{"compound": "Y3Si5 on Si, Sc first, doped to 2 × 10²⁰ cm⁻³", "method": "PBE", "electron injection barrier [eV]": 0.000697, "ideal work of separation [J m-2]": 2.52, "Fermi level depth in the slab's bands [eV]": 0.00, "log10 of the p-type contact resistance-area product [Ω cm²]": -8.05}
{"compound": "orthorhombic Y2Ru2Al", "space_group": "Cmmm", "method": "r²SCAN", "net magnetization [Bohr magnetons per atom]": 0.00}
{"compound": "CaAl2Si2-type BaMg2As2", "space_group": "P-3m1", "method": "derived from a search for surface states (r2SCAN)", "surface-to-bulk band gap ratio (semilocal DFT) [%]": 100}
{"compound": "orthorhombic SiOS", "space_group": "P212121", "method": "HSE06", "theoretical band-gap energy [eV]": 5.61}
{"compound": "monoclinic TlGaSi3As4", "space_group": "C2/m", "method": "r2SCAN+rVV10", "formation energy per atom [eV/atom]": -0.13}
{"compound": "(010)-oriented orthorhombic La2Rh2Ga surface", "space_group": "Cmce", "method": "RPBE", "RPBE adsorption energy of N [eV]": -0.90}
{"compound": "Li2MoO4", "space_group": "Fd-3m", "method": "DD-r2SCANH with spin-orbit coupling", "theoretical band-gap energy [eV]": 6.98}
{"compound": "orthorhombic LiCaBi", "space_group": "Pnma", "method": "r²SCAN", "net magnetization [Bohr magnetons per atom]": 0.00}